Computed values

| compound | case | theory | remark | activation barrier from the adsorbed reactant [eV] |
|---|---|---|---|---|
| reaction Ru(PhEt)(chd)* → Ru(chd)* + PhEt* on Ru(10-15) precovered with 5.9 NH per nm² | 1.69 nm² cell, PhEt: ethylbenzene, chd: 1,3-cyclohexadiene | r2SCAN+rVV10//rev-vdW-DF2 | the same calculation in rev-vdW-DF2 missed its lab check on clean surfaces' barriers; a bond is so stretched that an adsorbate may be little more than its pieces; the layer rearranges into a higher form than its reference, and a lower one may exist; an adsorbate's ring lies on the surface, and has nearly left its metal; it may split as it lands; the search may have missed a lower arrangement of the layer | 0.46 |
| MoOCl₄* → MoCl₄* + O* on Mo(321) already carrying 5.4 × 10¹⁴ Si adatoms/cm² | 1.11 nm² cell | optB88-vdW//rev-vdW-DF2 | the same calculation in rev-vdW-DF2 missed its lab check on clean surfaces' barriers; it may split as it lands; the barrier may be too high, as the path starts above the reactants' lowest state; further bonds break past the saddle | 0.56 |